Calculated properties

Compound	System	Theory	Remark	D_0 [eV]
the gas-phase dissociation Ir(hfac)(CO) → Ir(CO) + hfac	hfac: hexafluoroacetylacetonato	B2GP-PLYP-D3(BJ)//ωB97X-D3(BJ)	not checked against measurements	3.90
gas-phase dissociation Zr(NH2)(NMe2)2 → Zr(NMe2)2 + NH2	-	B2GP-PLYP-D3(BJ)//ωB97X-D3(BJ)	not checked against measurements; a ground state's spin is unsure	4.50
the gas-phase dissociation CHClI2 → CHClI + I	-	PBE0-D3(BJ)//ωB97X-D3(BJ)	not checked against measurements	1.83
F atom loss from gaseous WF(OH) to form W(OH)	-	r2SCAN-D4//ωB97X-D3(BJ)	not checked against measurements; a ground state's spin is unsure	6.35
TeBr + NH2 dissociation channel of the isolated TeBr(NH2) molecule	-	B2GP-PLYP-D3(BJ)//ωB97X-D3(BJ)	not checked against measurements	2.26
H atom loss from gaseous ZnHCl to form ZnCl	-	r2SCAN-D4//ωB97X-D3(BJ)	not checked against measurements	3.34
gas-phase dissociation Ru(allyl)I(CO)2 → Ru(allyl)I(CO) + CO	-	ωB97M-V//ωB97X-D3(BJ)	not checked against measurements	1.25
BH2 + H2O dissociation channel of the isolated BH2(OH2) molecule	-	PBE0-D3(BJ)//ωB97X-D3(BJ)	not checked against measurements; the neutral has a lower form	0.66
F atom loss from gaseous (CF3CO)2O to form CF3C(O)OC(O)CF2	parent molecule: trifluoroacetic anhydride	PBE0-D3(BJ)//ωB97X-D3(BJ)	not checked against measurements	4.66
the gas-phase dissociation RuH(CO)2 → Ru(CO)2 + H	-	B2GP-PLYP-D3(BJ)//ωB97X-D3(BJ)	not checked against measurements	2.35
Cl atom loss from gaseous VOCl to form VO	-	PBE0-D3(BJ)//ωB97X-D3(BJ)	not checked against measurements	4.29
gas-phase dissociation WF5(SMe) → WF4(SMe) + F	-	r2SCAN-D4//ωB97X-D3(BJ)	not checked against measurements	4.49
gas-phase dissociation Ir(OMe) → Ir + OCH3	-	r2SCAN-D4//ωB97X-D3(BJ)	not checked against measurements	2.97
the gas-phase dissociation Mo(cod)(CO) → Mo(cod) + CO	cod: 1,5-cyclooctadiene	PBE0-D3(BJ)//ωB97X-D3(BJ)	not checked against measurements	1.60
gas-phase dissociation Ni(CO)(PMe3) → Ni(PMe3) + CO	-	r2SCAN-D4//ωB97X-D3(BJ)	not checked against measurements; a ground state's spin is unsure	2.59
gas-phase dissociation ZnMe(CH2tBu) → ZnMe + CH2tBu	-	PBE0-D3(BJ)//ωB97X-D3(BJ)	not checked against measurements	2.88
gas-phase dissociation Si(NH2)(OMe)2 → Si(OMe)2 + NH2	-	ωB97M-V//ωB97X-D3(BJ)	not checked against measurements	2.29
Cl atom loss from gaseous ScCl3 to form ScCl2	-	B2GP-PLYP-D3(BJ)//ωB97X-D3(BJ)	not checked against measurements	5.31
GeF + NH2 dissociation channel of the isolated GeF(NH2) molecule	-	CCSD(T)//ωB97X-D3(BJ)	not checked against measurements	3.90
I atom loss from gaseous MnI(CO)5 to form Mn(CO)5	-	B2GP-PLYP-D3(BJ)//ωB97X-D3(BJ)	not checked against measurements	1.77
Cl atom loss from gaseous ZnCl(NiPr2) to form Zn(NiPr2)	-	r2SCAN-D4//ωB97X-D3(BJ)	not checked against measurements	4.64
the gas-phase dissociation BrF → Br + F	-	PBE0-D3(BJ)//ωB97X-D3(BJ)	not checked against measurements	2.46
the gas-phase dissociation GaBr3 → GaBr2 + Br	-	B2GP-PLYP-D3(BJ)//ωB97X-D3(BJ)	not checked against measurements	3.49
gas-phase dissociation Zr(NMe2)4 → Zr(NMe2)3 + NMe2	-	r2SCAN-D4//ωB97X-D3(BJ)	not checked against measurements	3.51
F atom loss from gaseous SiF2Br2 to form SiFBr2	-	ωB97M-V//ωB97X-D3(BJ)	not checked against measurements	6.64
InH3 + AsH3 dissociation channel of the isolated InH3(AsH3) molecule	-	B2GP-PLYP-D3(BJ)//ωB97X-D3(BJ)	not checked against measurements	0.39
Br atom loss from gaseous PtOBr to form PtO	-	PBE0-D3(BJ)//ωB97X-D3(BJ)	not checked against measurements; a ground state's spin is unsure	2.89
H atom loss from gaseous InHI2 to form InI2	-	PBE0-D3(BJ)//ωB97X-D3(BJ)	not checked against measurements	2.54
the gas-phase dissociation SnCl → Sn + Cl	-	r2SCAN-D4//ωB97X-D3(BJ)	not checked against measurements; an atom's spin-orbit lowering may be too small	3.96
gas-phase dissociation Ru(allyl)I(CO)3 → Ru(allyl)I(CO)2 + CO	-	r2SCAN-D4//ωB97X-D3(BJ)	not checked against measurements	1.50
the gas-phase dissociation Hdmap → (CH3)2NCH2C(CH3)OH + H	parent molecule: 1-dimethylamino-2-propanol	B2GP-PLYP-D3(BJ)//ωB97X-D3(BJ)	not checked against measurements	3.80
the gas-phase dissociation NbI2 → NbI + I	-	r2SCAN-D4//ωB97X-D3(BJ)	not checked against measurements; includes a large, rough spin-orbit shift	3.48